DFT results

LDA predicts that BaO (space group P63/mmc) has a formation energy of -2.86 eV per atom. When BaO (Fm-3m) is measured, the formation enthalpy is -558.2 kJ/mol, or -2.893 eV/atom (298 K).

GGA-PBEsol gives HfNbCGa (space group P63mc) a formation energy of -0.73 eV per atom.

PBEsol+D3 predicts that Na2HOCl (space group P21/m) has a formation energy of -1.80 eV per atom.

RPA@r2SCAN gives CaGeSeO6 (space group P312) a formation energy of -1.80 eV per atom.

TM predicts that Hf2NSe (space group R3m) has a formation energy of -1.44 eV per atom.

r2SCAN+SOC predicts that Nb3V3C2N4 (space group P3m1) (remark: doubtful: it includes the strain energy of another functional's geometry) has a formation energy of -0.96 eV per atom.

r²SCAN gives GaSbO4 (space group F-43m) a formation energy of -1.41 eV per atom.

r²SCAN predicts that RhNiAl2 (space group Fm-3m) has a formation energy of -0.88 eV per atom.

HSE gives CdHg2ZnTe4 (space group P-4m2) a formation energy of -0.43 eV per atom.

RPA@r2SCAN gives KYSe2 (space group R3m) a formation energy of -2.03 eV per atom.

r2SCAN+D3(BJ)-ATM gives CaMg2CdO4 (space group Cmmm) a formation energy of -2.49 eV per atom.

GGA-PBEsol gives IrRhAl2 (space group Fm-3m) a formation energy of -1.01 eV per atom.

r²SCAN gives LaAu2Sn2 (space group P21/m) a formation energy of -0.68 eV per atom.

PET-MAD-S 1.6 (machine-learned potential) gives TaTiN (space group P-3m1) a formation energy of -1.22 eV per atom.

r²SCAN predicts that FeRh3AlGa (space group I4/mmm) has a formation energy of -0.72 eV per atom.

r²SCAN gives VNb2Rh3 (space group P4/mmm) a formation energy of -0.44 eV per atom.

GGA-PBEsol predicts that AgAlSiO4 (space group I-4) has a formation energy of -2.33 eV per atom.

r²SCAN gives BaBi2B2O7 (space group R32) a formation energy of -2.15 eV per atom.

rVV10 gives ordered Ga0.5Al0.5SbS3 (space group R3m) a formation energy of -0.58 eV per atom.

AM05 gives ordered ScNbSn0.75Ge0.25 (space group I4mm) (remark: doubtful: it includes the strain energy of another functional's geometry) a formation energy of -0.49 eV per atom.

GGA-PBEsol predicts that wurtzite-derived Mg2SbN3 (remark: doubtful: two programs disagree under PBEsol) has a formation energy of -0.44 eV per atom.

PET-MAD-S 1.6 (machine-learned potential) predicts that ordered Mg0.25Cd0.75S0.5Te0.5 (space group Amm2) has a formation energy of -0.83 eV per atom.

r²SCAN gives ordered MgPbSe0.5Te1.5 (space group P-4m2) a formation energy of -0.69 eV per atom.

r²SCAN gives LiTiPtIn (space group F-43m) a formation energy of -0.76 eV per atom.

r²SCAN gives Hf4NiGe (space group I422) a formation energy of -0.47 eV per atom.

r²SCAN predicts that L21 MnRh2Sb has a formation energy of -0.47 eV per atom.

HSE gives GaAl2PSb2 (space group P3m1) (remark: doubtful: it includes the strain energy of another functional's geometry) a formation energy of -0.29 eV per atom.

GGA-PBEsol gives BeZnGe2P2As2 (space group P1) a formation energy of -0.18 eV per atom.

PET-OMat-S (machine-learned potential) gives Hf2CuGa (space group Amm2) a formation energy of -0.31 eV per atom.

AM05 gives SnCoGe (space group F-43m) a formation energy of -0.14 eV per atom.

r²SCAN predicts that BaHfRuAs2 (space group I-4m2) has a formation energy of -0.99 eV per atom.

LDA predicts that Au3PSe4 (space group Pmn21) (remark: doubtful: it includes the strain energy of another functional's geometry) has a formation energy of 0.10 eV per atom.